{"compound": "Si dangling-bond defect with one Si–O and two Si–Si back bonds near the interface of the HfO₂/nitrided SiO₂ bilayer on (001)-oriented Si", "system": "distance from interface 1 0.4 Å, within Si, upper (001) face adjoining SiO₂", "method": "r2SCAN", "remark": "one site in one model; one charge is only metastable; the same calculation in HSE06 failed its lab check", "ε(0/-1) − E_VBM, Si [eV]": 0.85}
{"compound": "N-vacancy defect near the interface between Si₄O₅N₂ and Si(001)", "system": "site in the amorphous Si₄O₅N₂ film, 0.1 Å off interface 2, CN = 3 (Si)", "method": "TASK", "remark": "one site in one model; a metastable level in HSE06; the defect moves or rebonds away from this site; includes a wider rearrangement of the stack; the same calculation in HSE06 missed its lab check", "ε(0/-1) − E_VBM, Si [eV]": 0.33}
{"compound": "near-interfacial V_O (H added) in HfO₂/Si(001)", "system": "0.3 Å into the amorphous HfO2 from interface 1, the upper (001) face of Si against HfO2", "method": "HSE06", "remark": "one site in one model; one charge is only metastable; the passivant doesn't stay bonded at the defect; the defect moves or rebonds away from this site; includes a wider rearrangement of the stack; this method missed its lab check", "ε(+3/+2) − E_VBM, Si [eV]": 1.29}
{"compound": "near-interface C–H complex (C on the Si site) in SiO₂/Si(001)", "system": "3.8 Å deep in Si, measured from interface 1", "method": "HSE06", "remark": "one site in one model; this method missed its lab check", "ε(0/-1) − E_VBM, Si [eV]": 1.02}